ordered SnAs<sub>0.8</sub>P<sub>0.2</sub> [I4/mmm]; DFT (r2SCAN); ε<sub>2</sub> at 0.5 eV excluding the intraband (Drude) term: 10; ε<sub>2</sub> at 0.75 eV excluding the intraband (Drude) term: 2.8; ε<sub>2</sub> at 1 eV excluding the intraband (Drude) term: 1.4; ε<sub>2</sub> at 1.25 eV excluding the intraband (Drude) term: 3.7; ε<sub>2</sub> at 1.5 eV excluding the intraband (Drude) term: 19; ε<sub>2</sub> at 2 eV excluding the intraband (Drude) term: 53
Rh<sub>4</sub>Zn<sub>5</sub>Ge [C2/m]; DFT (r2SCAN); ε<sub>2</sub> at 3 eV excluding the intraband (Drude) term: 11; ε<sub>2</sub> at 5 eV excluding the intraband (Drude) term: 9.1
Sc4NiAl3 [P4/mmm]; DFT (r2SCAN); ε<sub>2</sub> at 0.5 eV excluding the intraband (Drude) term: 37; ε<sub>2</sub> at 0.75 eV excluding the intraband (Drude) term: 27; ε<sub>2</sub> at 1 eV excluding the intraband (Drude) term: 26; ε<sub>2</sub> at 1.25 eV excluding the intraband (Drude) term: 25; ε<sub>2</sub> at 1.5 eV excluding the intraband (Drude) term: 26; ε<sub>2</sub> at 2 eV excluding the intraband (Drude) term: 22
Ca5Zn4 [C2/m]; DFT (r2SCAN); ε<sub>2</sub> at 0.5 eV excluding the intraband (Drude) term: 87; ε<sub>2</sub> at 0.75 eV excluding the intraband (Drude) term: 44; ε<sub>2</sub> at 1 eV excluding the intraband (Drude) term: 32; ε<sub>2</sub> at 1.25 eV excluding the intraband (Drude) term: 24; ε<sub>2</sub> at 1.5 eV excluding the intraband (Drude) term: 14; ε<sub>2</sub> at 2 eV excluding the intraband (Drude) term: 5.6
Pd<sub>5</sub>Au<sub>6</sub>Bi [Immm]; DFT (r2SCAN); ε<sub>2</sub> at 0.5 eV excluding the intraband (Drude) term: 150; ε<sub>2</sub> at 0.75 eV excluding the intraband (Drude) term: 71; ε<sub>2</sub> at 1 eV excluding the intraband (Drude) term: 48; ε<sub>2</sub> at 1.25 eV excluding the intraband (Drude) term: 36; ε<sub>2</sub> at 1.5 eV excluding the intraband (Drude) term: 27; ε<sub>2</sub> at 2 eV excluding the intraband (Drude) term: 16
SrCaPtAu [Amm2]; DFT (r2SCAN); ε<sub>2</sub> at 0.5 eV excluding the intraband (Drude) term: 14; ε<sub>2</sub> at 0.75 eV excluding the intraband (Drude) term: 9.5; ε<sub>2</sub> at 1 eV excluding the intraband (Drude) term: 12; ε<sub>2</sub> at 1.25 eV excluding the intraband (Drude) term: 6.5; ε<sub>2</sub> at 1.5 eV excluding the intraband (Drude) term: 9.8; ε<sub>2</sub> at 2 eV excluding the intraband (Drude) term: 13
ScMoFe<sub>4</sub> [F-43m]; DFT (r2SCAN); ε<sub>2</sub> at 0.5 eV excluding the intraband (Drude) term: 36; ε<sub>2</sub> at 0.75 eV excluding the intraband (Drude) term: 25; ε<sub>2</sub> at 1 eV excluding the intraband (Drude) term: 37; ε<sub>2</sub> at 1.25 eV excluding the intraband (Drude) term: 45; ε<sub>2</sub> at 1.5 eV excluding the intraband (Drude) term: 42; ε<sub>2</sub> at 2 eV excluding the intraband (Drude) term: 33
SrCuAu<sub>4</sub>Ga<sub>2</sub> [R-3m]; DFT (r2SCAN); ε<sub>2</sub> at 3 eV excluding the intraband (Drude) term: 7.9; ε<sub>2</sub> at 5 eV excluding the intraband (Drude) term: 4.7
BaNi<sub>9</sub>As<sub>5</sub> [P6<sub>3</sub>/mmc]; DFT (r2SCAN); ε<sub>2</sub> at 3 eV excluding the intraband (Drude) term: 9.9; ε<sub>2</sub> at 5 eV excluding the intraband (Drude) term: 6.9
CoIrGe<sub>4</sub> [P4/mmm]; DFT (r2SCAN); ε<sub>2</sub> at 0.5 eV excluding the intraband (Drude) term: 68; ε<sub>2</sub> at 0.75 eV excluding the intraband (Drude) term: 60; ε<sub>2</sub> at 1 eV excluding the intraband (Drude) term: 40; ε<sub>2</sub> at 1.25 eV excluding the intraband (Drude) term: 25; ε<sub>2</sub> at 1.5 eV excluding the intraband (Drude) term: 20; ε<sub>2</sub> at 2 eV excluding the intraband (Drude) term: 16
Sc3NiCu2Al3 [P-62m]; DFT (r2SCAN); ε<sub>2</sub> at 3 eV excluding the intraband (Drude) term: 11; ε<sub>2</sub> at 5 eV excluding the intraband (Drude) term: 8.1
BaNi<sub>3</sub>Ga<sub>2</sub> [C2/m]; DFT (r2SCAN); ε<sub>2</sub> at 3 eV excluding the intraband (Drude) term: 7.9; ε<sub>2</sub> at 5 eV excluding the intraband (Drude) term: 6.2